Simulation summary

Within r2SCAN on HSE06 geometries, the Si$_\text{Hf}$–Zr$_\text{Hf}$ complex in monoclinic hafnium(IV) oxide (P2$_1$/c) (charge -1, spin 1/2, about C1 symmetry, nucleus: O with 3 Hf at 2.05 to 2.15 Å, 2.75 Å from the atom with the most spin) (remark: in a test radical the isotropic part was over 25% off the all-electron value) is found to have an isotropic part of the ¹⁷O hyperfine tensor of -31.9 MHz and a ¹⁷O dipolar hyperfine coupling T (A∥ = a$_{iso}$ + 2T) of -2.95 MHz. Ni$_\text{Zr}$ in baddeleyite (zirconium(IV) oxide) (charge +2, spin 1, about C1 symmetry, nucleus: O with 3 Zr at 2.06 to 2.14 Å, 4.73 Å from the atom with the most spin) was studied in HSE06 (remark: a lower, rearranged state exists), where its isotropic part of the ¹⁷O hyperfine tensor equals -4.72 MHz, its ¹⁷O dipolar hyperfine coupling T (A∥ = a$_{iso}$ + 2T) equals -5.64 MHz, its ¹⁷O quadrupolar coupling constant C$_Q$ equals -0.55 MHz, its electric field gradient asymmetry parameter equals 0.83, its N↑ − N↓ in the atom's Voronoi cell equals 0.064 electrons and its s contribution to the site's PAW-sphere spin magnetisation equals 0.002 electrons. The Zr$_\text{Al}$–Zr$_\text{Al}$ complex in α-aluminum(III) oxide (charge +1, spin 1/2, about D3 symmetry, nucleus: O with 4 Al at 1.81 to 1.98 Å, 4.49 Å from the atom with the most spin, mean of 6 alike) was studied in PBEsol on HSE06 geometries, where its isotropic part of the ¹⁷O hyperfine tensor equals -1.02 MHz, its ¹⁷O dipolar hyperfine coupling T (A∥ = a$_{iso}$ + 2T) equals -0.26 MHz, its ¹⁷O quadrupolar coupling constant C$_Q$ equals 2.40 MHz and its N↑ − N↓ in the atom's Voronoi cell equals 0.001 electrons.